Computed values

Q: What does DFT (r2SCAN) give for monoclinic La4Pd10In21 (C2/m, #12)?
A: The formation energy is -0.65 eV atom⁻¹.

Task: estimate the r2SCAN+U+rVV10 result for monoclinic NaTiBr4 (P2/m, #10).
Answer: effective hole mass in the layer plane 3.0 m0, m*_DOS,h 8.8 m0, valence band effective density of states Nv at 300 K 6.6e+20 cm⁻³, energy separation to the next valence band of the same spin 0.68 eV and ΔE to VB top of opposite spin 0.69 eV

Task: estimate the DFT (r2SCAN) result for Sc2Co3Ru (P63/mmc).
Answer: Js 0.57 T and spin polarization P at the Fermi energy -50 %

Task: estimate the r2SCAN+U result for monoclinic ScV2O6 (Cm, #8).
Answer: DOS effective mass md* of the conduction band 7.5 m0, effective density of states in the conduction band at 300 K 5.2e+20 cm⁻³, energy separation to the next conduction band of the same spin 0.57 eV, E_CBM(opposite spin) − E_CBM 0.07 eV, hole effective mass 13 m0 and m*_DOS,h 11 m0

Q: What does r2SCAN+U give for orthorhombic Cu3Co9O16 (C222, #21)?
A: The hole effective mass along the b axis is 4.7 m0, the hole effective mass along c is 6.2 m0 and the effective mass of holes in the a direction is 13 m0.

Q: What does DFT (r2SCAN) give for tetragonal ScNbZn6 (P4/mmm, #123)?
A: The ε1 at 633 nm is -5.7 and the imaginary permittivity ε″ at 633 nm is 14.

Q: What does r2SCAN+rVV10 give for triclinic C40H24N2Ni2O10 (P-1, #2)?
A: The energy separation to the next valence band of the same spin is 0.38 eV.

Task: estimate the DFT (r2SCAN) result for tetragonal BaAu4Al8Ge (P4mm, #99).
Answer: electronic density of states N(EF) with SO coupling 0.27 per eV per atom

Task: estimate the DFT (r2SCAN) result for rhombohedral Sc3Pd4Zn (R-3m, #166).
Answer: Sc–Pd nearest-neighbor distance 2.71 Å and Pd–Zn nearest-neighbor distance 2.79 Å

Q: What does r2SCAN+rVV10 give for rhombohedral La2BiSb (R-3m, #166)?
A: The G is 31.9 GPa, the modulus of elasticity in tension is 80.3 GPa, the Poisson's ratio σ is 0.26, the ρ_calc is 7.10 g/cm3, the incompressibility K is 55.1 GPa and the universal anisotropy is 1.6.

Task: estimate the r2SCAN+U result for SrV4O10 (P-1).
Answer: average volume of strontium atoms by Bader partitioning 17.6 Å3, average volume of vanadium atoms by Bader partitioning 6.9 Å3 and average volume of oxygen atoms by Bader partitioning 14.3 Å3

Task: estimate the r2SCAN+rVV10 result for monoclinic C14H18I2N2P2 (P21, #4).
Answer: formation energy -0.07 eV atom⁻¹